r²SCAN gives a pair made of a missing N atom and Li at the Al position in wurtzite aluminium nitride (P63mc) (net charge +1 e) a N Bader charge (mean of 3 atoms, 2.4 Å from defect centre) of -2.35 e, an Al Bader charge averaged over 2 atoms of the type with the lower signed value among 2 types 2.9 Å from the defect center of 2.32 e, a net Bader charge of one aluminum atom located 2.9 Å from the center of the defect, for the higher-valued of 2 kinds of site there of 2.40 e, a net atomic charge from Bader analysis for one Al atom 3.1 Å from the center of the defect of 2.36 e, an Al Bader charge (mean of 2 atoms, 3.2 Å from defect centre) of 2.40 e and a N Bader charge (mean of 2 atoms, 3.3 Å from defect centre) of -2.40 e.
r2SCAN on r2SCAN+rVV10 geometries predicts that a surface N atom (bonded to 3 Ga, and to S of the adsorbate; 0.1 Å above the adsorbate-free surface's top heavy atom) beside reacted SF6 (split into F3S (on N), F (on N) and 2 × F (on Ga)) on bare, unpassivated (10-10) GaN (adsorbate coverage of 1.01 per nm²) (remark: other products may be lower) has a ground-state QTAIM charge of N of -1.43 e and a Bader charge on N in the core-hole state, including the charge of the hole of -1.24 e.
r2SCAN on r2SCAN+rVV10 geometries gives an N atom (in C4H12GaN2; bonded to 2 C and Ga, and to Hf of the surface; one of 2 alike) of the adsorbed product of the step O-H* + Ga(NMe2)3 → O-Ga(NMe2)2* + HNMe2 on hydroxylated monoclinic HfO2(-111) surface (2.3 terminal OH/nm², 2.3 bridging OH/nm²) (adsorbate coverage of 0.76 per nm²) (remark: the product may have lower forms) a ground-state QTAIM charge of N of -1.27 e, a Bader charge on N in the core-hole state, including the charge of the hole of -1.20 e, a ΔN_Bader of the adsorbate (core-hole state minus ground state, overestimates charge transfer) of 0.23 and a difference between the highest and lowest initial-state N 1s shifts of like atoms of 0.20 eV.